Computed values

crystal, symmetry, system, experiment, functional, remark, result
RbCd2AlTe4(100) surface, "I-42m, tetragonal", -, -, r2SCAN+rVV10, -, surface energy 0.24 J/m2
BiBeO(PO4), "P31, trigonal", -, -, HSE, -, theoretical band gap 5.05 eV
ZrPb(111) surface, "Cmcm, orthorhombic", -, -, r²SCAN, -, work function 3.91 eV
Bi4Ge3O12, "I-43d, cubic", -, -, "a calculation of effective masses (r2SCAN on HSE06's structure, without spin-orbit coupling)", -, "distance from the electrons' edge to the other spin's 0.00 eV; electrons' distance to the next band at their edge 0.12 eV; holes' least distance to the next band, among the states near their edge 0.00 eV; hole mass in the lightest direction 3.00 mₑ; hole mass in the heaviest direction 3.00 mₑ; distance from the holes' edge to the other spin's 0.00 eV"
Maddrell's salt (NaPO3), P21/c, -, -, r²SCAN, -, voltage for the loosest Na atom 5.98 V; volume that the loosest Na atom takes up 1.9 Å³; binding energy of the loosest Na atom 5.98 eV; change of the cell's net moment with one Na atom removed 1 μB; voltage at which the first Na leaves 5.98 V
Sn5GeO12, "Pmmm, orthorhombic", -, -, r2SCAN+rVV10, -, density 6.84 g/cm³; energy above competing phases 44 meV/atom; cohesive energy 4.99 eV/atom
SrCaSi, P4/nmm, -, -, r2SCAN+rVV10, -, density 2.79 g/cm³; energy above competing phases 55 meV/atom; cohesive energy 3.50 eV/atom
Ba16HgPt7O24, "Cmmm, orthorhombic", -, -, HSE, -, volume 17.7 Å³/atom
TaZnCN, P3m1, (0001) surface, -, r²SCAN, may be polar, surface energy 1.80 J/m2
ordered Hg0.5Zn0.5Te, "I-42d, tetragonal", -, -, HSE, -, theoretical least direct gap 1.05 eV; theoretical band gap with spin-orbit coupling 0.75 eV
stannite Cu2HgSnTe4, -, -, "density = 6.7539 g/cm³ (tetragonal, calculated from lattice parameters, X-ray diffraction)", r2SCAN+rVV10, -, density 6.68 g/cm³; energy above competing phases 2 meV/atom; cohesive energy 2.98 eV/atom; states at Fermi level 0.03 per eV per atom
Ba2CaMoO6, "I4/m, tetragonal", -, -, DD-r2SCANH with spin-orbit coupling, -, excess of the least direct gap over the band gap by DD-r2SCANH 0.02 eV
Zr5As3O(10-11) surface, "P63/mcm, hexagonal", -, -, r²SCAN, -, surface energy 1.36 J/m2
NiW5Mo2S14, "P1, triclinic", -, -, r2SCAN+rVV10, -, net moment 0.00 μB/atom
SrTa2Ru3, "P4/mmm, tetragonal", -, -, r²SCAN, -, theoretical band gap 0.00 eV
3R-MoS2, -, -, -, r2SCAN+rVV10, -, theoretical band gap 1.02 eV
Zn2SbI(101) surface, "I-42d, tetragonal", -, -, r2SCAN+rVV10, -, surface energy 0.37 J/m2
Ba5La3Sb6, "Pc, monoclinic", -, -, r2SCAN+rVV10, -, volume 37.3 Å³/atom
ordered Na0.5Li0.5GdSi2N4, "Pca21, orthorhombic", -, -, HSE, -, volume 11.5 Å³/atom
CoAl3, "P63/mmc, hexagonal", -, -, r²SCAN, -, bulk modulus 140 GPa
GeAs, "P63/mmc, hexagonal", -, -, r²SCAN, -, net moment 0.00 μB/atom
Cs30CdGe32, P2, (001) surface, -, r²SCAN, -, surface energy 0.33 J/m2
Ni4SnSb12(100) surface, "Im-3, cubic", spin-restricted, -, r²SCAN, -, surface energy 0.41 J/m2
Mn2Ru3Si(010) surface, "Immm, orthorhombic", slab: large, -, r²SCAN, -, adsorption energy of N by r2SCAN -1.06 eV; adsorption energy of O by r2SCAN -0.48 eV; adsorption energy of N less that of O by r2SCAN -0.58 eV